DFT results

interstitial H near the interface of SiO2 on Si(110), 7.5 Å into the Si from interface 2, bonded to 2 Si at charge +1, bonded to 1 Si at charge -1 | HSE06 (remark: one site in one model; this method missed its lab check) | ε(+1/-1) − E_VBM, Si 0.78 eV | depth of the (+1/-1) transition level below the Si conduction band edge 0.34 eV | Fermi level above the amorphous SiO2 VBM at which charge states +1 and -1 have equal formation energy 4.37 eV | Ec − E(+1/-1), amorphous SiO2 3.11 eV